| compound | symmetry | case | theory | remark | result |
|---|---|---|---|---|---|
| cubic Ti-Mo-Tc compound TiMoTc2 | No. 225 | - | r2SCAN+rVV10 | - | net magnetic moment μ 0.00 μB/atom |
| monoclinic Ag8Cd4Sn3ReSe12S4 | No. 8 | - | r2SCAN+rVV10 | - | site magnetic moment (max.) 0.45 Bohr magnetons; saturation magnetic polarisation J_s 0.00 T; energy by which FM order is favored over the best competing order -7 meV per magnetic atom |
| HfTiC2 | R-3m | interstitial F | DFT-r2SCAN | with one C atom pushed out of its site | relaxation volume of one F interstitial 9.8 Å³ |
| orthorhombic Pb3O2Br2 | No. 62 | - | DD-RSH-CAM with spin-orbit coupling | - | computed DD-RSH-CAM direct–fundamental gap difference E_g,dir − E_g 0.05 eV |
| La4N3F | Cmmm | - | r2SCAN+rVV10 | - | compression modulus 121 GPa |
| cubic strontium tin arsenide (Sr4SnAs4) | No. 218 | - | DFT-HSE06 | - | computed direct gap E_g^dir 1.43 eV |
| Zn8TeSe7 | F-43m | - | DFT-r2SCAN | - | calculated density 5.33 g/cc; energy relative to competing phases 13 meV per atom; cohesive energy 2.79 eV atom⁻¹ |
| Rb2Bi(IO3)5 | Aem2 | - | r2SCANh | - | net magnetic moment μ 0.00 μB/atom |